First-principles data

r2SCAN+rVV10 with HSE06 band edges gives NaCl(100) [Fm-3m] covered by CoSi2(111) [Fm-3m] (remark: this method failed a lab check: a barrier's change between two metals on one substrate) an n-type Schottky barrier of 3.77 eV and a p-type Schottky barrier of 2.92 eV.
r2SCAN+rVV10 predicts that a film of RuO2(101) [P42/mnm] on InSe(0001) [P63/mmc] (remark: this method failed a lab check: work of separation) has an interfacial work of separation of 0.362 J/m^2.
r2SCAN+rVV10 predicts that the Ti(10-11)/1L-BiOCl contact (remark: the sheet didn't stay whole) has an unrelaxed work of adhesion of 4.49 J/m^2, a vertical separation dz at the interface of 1.77 Å, a WF of the contact of 4.31 eV and a vacuum-level shift ΔE_vac upon sheet adsorption of 1.04 eV.
r2SCAN+rVV10 predicts that P-3m1 MgCl2(0001) on Pnma Zr3N4(100) has an interfacial work of separation of 0.276 J/m^2, a shortest distance across the interface of 2.98 Å and a potential step due to the interface dipole of -0.558 eV.
r2SCAN+rVV10 with HSE06 band edges predicts that Fm-3m Au(111) on R-3m NaYS2(0001) (remark: this method failed a lab check: a barrier's change between two metals on one substrate) has an n-type Schottky barrier of 2.58 eV and a p-type Schottky barrier of 0.597 eV.
r2SCAN+rVV10 predicts that a film of KCl(100) [Fm-3m] on NdBO3(101) [Pnma] has an interfacial work of separation of 0.552 J/m^2, a shortest distance across the interface of 2.57 Å and a potential step due to the interface dipole of -0.483 eV.
r2SCAN+rVV10 predicts that a film of Te(10-10) [P3121] on ZrCl2(0001) [R3m] has an interfacial work of separation of 0.220 J/m^2, a shortest distance across the interface of 3.50 Å and a potential step due to the interface dipole of 0.141 eV.
r2SCAN+rVV10 with HSE06 band edges gives MgI2(0001) [P-3m1] covered by Pb(111) [Fm-3m] (remark: this method failed a lab check: a barrier's change between two metals on one substrate) an n-type Schottky barrier of 0.988 eV and a p-type Schottky barrier of 3.15 eV.